Calculated properties

We ran RPBE ΔSCF on r2SCAN+rVV10 geometries on an Al atom (in CH3Al; bonded to C, and to 3 Co of the surface) of reacted AlMe3 (split into CH3Al (on Co) and 2 × CH3 (on Co)) on pristine cobalt (0001) substrate (at a coverage of 1.19/nm²) (remark: its lab check passed, but had no case like this; its calibration, in a metal, may not carry over; other products may be lower) and found that its core-level Al 2p3/2 binding energy (from the Fermi level, calibrated to one measured line) is 72.49 eV.
When cleavage on the (0001) plane of Ti in P63/mmc (cut between atomic planes 2.32 Å apart) is calculated with DFT-r2SCAN (remark: in r2SCAN the structure is unstable, or nearly so, even before it's strained; r2SCAN probably overstates the clean faces' magnetism), the largest atomic magnetic moment (at a rigid opening of 1.4 Å) is 0.41 μB, the largest atomic magnetic moment (at a rigid opening of 1.9 Å) is 0.64 μB, the largest atomic magnetic moment (at a rigid opening of 2.6 Å) is 0.73 μB, the largest atomic magnetic moment (at a rigid opening of 3.6 Å) is 0.82 μB and the largest atomic magnetic moment (rigidly separated, far apart) is 0.83 μB.
We ran HISS on a Si dangling bond (backed by three Si, a model of the Pb1 centre) near the interface of SiO2 on a Si(001) substrate (0.6 Å into the Si from interface 2, total charge 0, reaction: Si• + H2 → Si-H + H) (remark: one path at one site in one model; the same calculation in HSE06 missed its lab check) and found that its energy of the initial state relative to the neutral dangling bond alone and H2 in the gas is 0.12 eV, its energy of the transition state relative to the neutral dangling bond alone and H2 in the gas is 1.14 eV and its reaction energy from separated reactants to separated products is 0.99 eV.
We ran r2SCAN+rVV10 on the reaction Si-O + HF → Si-F + H-O of one molecule with one Si-O bond in amorphous Hf2Si2O5N2 (at one 1.59 Å bond picked as typical, with the attacked Si bonded to 2 O and 2 N, and the leaving O to 1 Si and 1 Hf at an angle of 171° to the bond) (remark: a learned potential made the glass; the attacked bond doesn't fully break) and found that its calculated gap of the cell at Γ (at the transition state) is 3.13 eV and its calculated gap of the cell at Γ (in the product) is 3.17 eV.
When a hydroxyl's O at interstitial H (charge -1; with two electrons trapped on metals) in a-InGaZnO (In:Ga:Zn = 2:1:1) is calculated with HSE06 ΔSCF on r2SCAN geometries (remark: a learned potential made the glass; most sites may ionize in a larger cell; some sites aren't minima in HSE06; most sites include a lasting rearrangement of the glass; most sites are probably less stable than at charge +1), the scatter (1σ) of the core-level O 1s binding-energy shift (over 27 sites) is 0.60 eV.
When wurtzite GaN with Zn on 6.25% of the cation sites and compensating vacancies on 2.08% of the N sites (stress-free, one quasi-random Ga45Zn3N47 cell, uniform polarization reversal through the layered hexagonal structure) is calculated with r2SCAN+rVV10, the volume per cation site (at the transition state) is 22.28 Å³, the c/a ratio (at the transition state) is 1.404 and the calculated band gap (at the transition state) is 0.92 eV.
When V_O–2H complex near the interface of a-HfO2 on a-InGaZn4O7 (distance from interface 1 into the amorphous HfO2: 1.0 Å) is calculated with HISS (remark: one site in one model; the defect moves or rebonds away from this site; a lower structure may be missing; the passivant doesn't stay bonded at the defect; its depth differs with its charge; not checked against measurements), the passivation reaction energy (negative if exothermic) exchanging atoms with H2 molecules (Fermi level at mid-gap of amorphous InGaZn4O7) is -4.09 eV.
When mode I cleavage on (110) in PbS (lead sulfide) in Fm-3m, cubic (cleaved between atomic layers 2.11 Å apart, each surface terminated by both Pb and S) is calculated with DFT-r2SCAN (remark: not checked against measurements), the rigid work of separation (both faces together, unrelaxed) is 1.263 J/m², the peak traction (in rigid separation) is 7.48 GPa, the opening at the peak traction is 0.64 Å and the rigid work of separation per broken bond is 0.50 eV.
We ran RPBE//rev-vdW-DF2 on adsorbed I atoms on the Ru/Si-terminated RuSi(110) facet, CsCl prototype (cell cross-section 0.97 nm^2) (remark: not checked against measurements) and found that its mean formation energy per adsorbate (1.0 per nm², against I2(g)) is -1.12 eV, its mean formation energy per adsorbate (2.1 per nm², against I2(g)) is -1.14 eV, its mean formation energy per adsorbate (3.1 per nm², against I2(g)) is -1.12 eV, its mean formation energy per adsorbate (4.1 per nm², against I2(g)) is -1.13 eV, its mean formation energy per adsorbate (5.1 per nm², against I2(g)) is -0.91 eV and its mean formation energy per adsorbate (6.2 per nm², against I2(g)) is -0.78 eV.
We ran r2SCAN+rVV10 on Pca2₁ Hf0.5Zr0.5O2 with 6.25% Sr on cation sites, compensated by vacancies on 3.12% of O sites (σ = 0, Hf15Zr15Sr2O62 SQS (one configuration), monodomain, direction 1 = longest axis, direction 3 = +P defined from the fluorite structure) (remark: not checked against measurements) and found that its piezoelectric constant e33 is -1.47 C/m², its piezoelectric constant e31 is -1.22 C/m², its piezoelectric constant e32 is -1.85 C/m², its piezoelectric constant e15 is -0.27 C/m² and its piezoelectric constant e24 is 0.53 C/m².
We ran DFT-r2SCAN on a Ga atom (bonded to 4 O; 3.91 Å from the defect) at an O vacancy holding one H (charge -1; as H on metal; the missing O was bonded to 3 In and 1 Ga; nearest metals In at 1.6 Å, In at 1.7 Å, In at 2.5 Å, In at 3.3 Å and In at 3.4 Å) in a-InGaZnO (In:Ga:Zn = 4:1:1) (remark: not checked against measurements; a learned potential made the glass; it may ionize in a larger cell; metals trap two of the electrons, and in HSE06 such forms are almost never as stable as charge +1; without the cell's charged background, about 0.2 eV higher per unit of positive charge; with the core hole its sign may differ) and found that its initial-state Ga 1s binding-energy shift (relative to its element's mean in the defect-free film) is 0.05 eV and its initial-state Ga 1s binding-energy shift (relative to the same atom without the defect) is 0.03 eV.
When MoF5* dissociation to MoF4* and F* on the Mo/N termination of β-Mo2N(001) is calculated with rev-vdW-DF2 (remark: this method missed its lab check; it probably has a faster way to split), the activation barrier from the adsorbed reactant is 0.94 eV and the energy of the transition state relative to the gas-phase reactant is -4.54 eV.
When the gas-phase dissociative electron attachment e⁻ + Ta(O)Me → TaO + CH3⁻ is calculated with B2GP-PLYP-D3(BJ)//ωB97X-D3(BJ) (remark: not checked against measurements), the thermochemical threshold energy at 0 K is 2.59 eV.
When O at the asymmetric 52.2° grain boundary (3 -4 0)/(2 -11 10) (Σ75) in fcc Ir (energetically lowest configuration sampled, 1.8 solute atoms per square nanometre) is calculated with LAK + Landauer transport (remark: the same calculation in r2SCAN missed its lab check on pure metals' clean boundaries; the solute changed the boundary's structure), the specific resistance added to the clean boundary's is 0.070 fΩ m², the specific resistance is 0.685 fΩ m², the mean electron reflection probability (incident from the (3 -4 0) grain) is 58.0 %, the mean electron reflection probability (incident from the (2 -11 10) grain) is 57.3 % and the Landauer conductance per area is 0.8417 ×10¹⁵ S/m².
When the ionization of aqueous H2SO3 to HSO3⁻ and H⁺ (ligand, in any protonation state: sulfite) is calculated with ωB97M-V/SMD//B3LYP-D4 with 12 explicit outer waters (remark: the method's mean absolute error on like measurements is 1.1 log units), the pKa at 25 °C is -0.4 and the standard Gibbs energy of reaction at 25 °C is -2.2 kJ/mol.
We ran RPBE//rev-vdW-DF2 on the reaction CH2NH2* → CHNH2* + H* on Si-terminated NiSi2(111) and found that its activation barrier from the adsorbed reactant is 1.36 eV.
We ran RPBE on interstitial N at the Σ7 (321)[-111] symmetric tilt grain boundary in CsCl-type RuAl (1.0 solutes per nm² of boundary) (remark: not checked against measurements) and found that its segregation energy from the same sort of site in bulk RuAl (negative if bound) (most stable site) is -0.70 eV.
We ran ωB97M-V//r2SCAN+rVV10 on the etch step (*Si)2(*SiH)SiH + H2O(g) + H2O(g) → (*Si)(*SiH)SiH(OH) + *SiH + H2O(g) (H2O breaking the Si-Si back bond, with a second H2O as the proton's relay) on Si(100)-(2×1):H with one H on each dimer atom (1.18 nm^2 surface supercell) (remark: r2SCAN+rVV10 missed its lab check on barriers) and found that its activation barrier (from the adsorbed state) is 1.91 eV, its transition-state energy (relative to the separated reactants) is 1.23 eV, its reverse barrier (from the adsorbed products) is 1.76 eV and its overall barrier (largest rise from any state to a later one, desorption included) is 1.91 eV.
We ran HSE06 on r2SCAN geometries on an In atom (neighbours O at 2.09, 2.11, 2.12, 2.15 and 2.17 Å; nearest metal In at 3.13 Å; 4.98 Å from the defect) at an O vacancy (charge +1; the missing O was bonded to 1 In and 2 Zn; nearest metals Zn at 1.8 Å, In at 2.0 Å, Zn at 2.3 Å, In at 3.1 Å and In at 3.6 Å) in amorphous In-Zn mixed oxide with a molar In-to-Zn ratio of 5:1 (remark: a learned potential made the glass; it may ionize in a larger cell; this form is never the stable one in HSE06) and found that its net s spin on the atom (in its PAW sphere) is 0.002 electrons, its net p spin on the atom (in its PAW sphere) is 0.002 electrons and its net d spin on the atom (in its PAW sphere) is 0.001 electrons.
When a Br atom (bonded to Ge of the surface) of reacted HBr (split into Br (on Ge) and H (on Ge)) on bare Ge(100) slab with p(2×2) dimer buckling (at a coverage of 0.78/nm²) is calculated with r2SCAN ΔSCF on r2SCAN+rVV10 geometries (remark: not checked against measurements; other products may be lower), the core-level Br 3d5/2 binding-energy shift (relative to Br bonded to H in gaseous HBr) is -3.94 eV, the initial-state part of the Br 3d5/2 shift (relative to Br bonded to H in gaseous HBr) is -0.75 eV and the final-state (screening) part of the Br 3d5/2 shift (relative to Br bonded to H in gaseous HBr) is -3.19 eV.
When an O vacancy with added 2 H near the interface of orthorhombic Hf0.5Zr0.5O2(100) on amorphous SiO2 (depth into orthorhombic Hf0.5Zr0.5O2 from interface 1: 0.7 Å) is calculated with DFT-r2SCAN (remark: one site in one model; not checked against measurements), the binding energy (positive if bound) relative to 2 free H atoms (charge +2 before and after) is 5.32 eV, the binding energy (positive if bound) relative to 2 free H atoms (charge +1 before and after) is 4.68 eV, the binding energy (positive if bound) relative to 2 free H atoms (charge 0 before and after) is 6.04 eV, the binding energy (positive if bound) relative to 2 free H atoms (Fermi level at mid-gap of orthorhombic Hf0.5Zr0.5O2) is 5.32 eV and the binding energy (positive if bound) relative to 2 free H atoms (Fermi level at the CBM of orthorhombic Hf0.5Zr0.5O2) is 6.04 eV.
We ran B2GP-PLYP-D3(BJ)//ωB97X-D3(BJ) on the gas-phase ion-pair formation e⁻ + Mo(NtBu)(NH2)2 → Mo(NH2)2⁻ + NtBu⁺ (rearranged) + e⁻ (remark: not checked against measurements; the double hybrid and the other functionals disagree; a ground state's spin is unsure; spin-contaminated) and found that its thermochemical threshold energy at 0 K is 10.57 eV.
When the aqueous-phase reaction between H2O and GeH2(OH)(SnH3) forming GeH2(OH)2 and SnH4 (1 M undissociated species in pure water, implicit solvent only) is calculated with DLPNO-CCSD(T)/CBS//B3LYP-D4 plus ωB97M-V/SMD solvation (remark: checked against only a few measurements), the Gibbs energy of reaction at 25 °C is -2.1 kJ/mol.
We ran optB88-vdW//rev-vdW-DF2 on SiCl2CH3/W(110) (remark: the same calculation in rev-vdW-DF2 missed its lab check) and found that its formation energy (against CH4(g), SiH4(g), HCl(g) and H2(g)) is -3.47 eV.